Computed values

vdW-DF-cx gives w-BN (P6_3mc, No. 186) (under biaxial strain of +1.6% in the (11-20) plane) an electron effective mass of 0.42 m_0.
MACE-MPA-0 (machine-learned potential) predicts that Hf3Si3N8 (R-3m) has an enthalpy of formation of -1.1 eV/atom.
DFT-PBE gives As2Ga2MgMn (Pnma, No. 62) a calculated gap between occupied and unoccupied bands at the sampled k-points (may overestimate the band gap, reported as 0 below 0.1 eV) of 0.00 eV.
PBE+D3 predicts that PbZnTe2 (P3m1) has an electron effective mass of 0.29 m_0.
DFT-PBEsol predicts that GeTi2O6 (C2) (remark: doubtful) has a hole effective mass (harmonic mean over directions) of 2.714 m_0.
DFT-PBE predicts that ordered Mg0.5Zn0.5O (R3m, No. 160) (uniaxial strain ∥ [11-20]: +2.4%, transverse dimensions constant) has a wavenumber of the lowest-lying optical phonon at the Brillouin zone centre (negative if imaginary) of 123.3 1/cm and an average ε_∞ of 3.884.
DFT-r2SCAN gives AlIn5PAs5 (Pm) an a-axis lattice constant of 7.348 Å, a b-axis lattice constant of 4.235 Å, a unit-cell edge length c of 10.40 Å, a theoretical density of 5.166 g/cm^3, an average distance from each atom to its closest neighbor of 2.565 Å and an angle between the a and c axes of the conventional cell of 90.03 degrees.
DFT-PBE gives W6Cr7 (R-3m) (+1.5% biaxial strain in the (0001) plane) a volume per atom of 14 Å³/atom.
PET-MAD-S 1.6 (machine-learned potential) gives Ge2NbSi2Ti (C2, No. 5) (-0.5% uniaxial strain parallel to [100]) a volume per atom of 15 Å³/atom.
r²SCAN+SOC gives 2H-AsIn an arithmetic mean of the Voigt and Reuss shear moduli of 28.14 GPa, an isotropic Young's modulus in the Voigt–Reuss–Hill (VRH) scheme of 72.46 GPa, an elastic stiffness coefficient c11 of 97.41 GPa, an elastic stiffness coefficient c12 of 41.48 GPa, an elastic stiffness coefficient c13 of 29.76 GPa and an elastic stiffness coefficient c33 of 114.1 GPa. Measurements on AsIn (F-43m) find a shear modulus of 30.5 GPa (isotropic average) and a Young's modulus of 74 GPa.
PBE+D3(BJ) predicts that AlBiO4 (P3_221, No. 154) (keeping the AlSbO4 lattice) has a calculated minimum vertical band gap of 1.307 eV.
GW (G0W0@PBE) predicts that vacancy-ordered double perovskite Cl6Rb2Ti (Fm-3m, No. 225) has a calculated electronic band gap of 4.9 eV.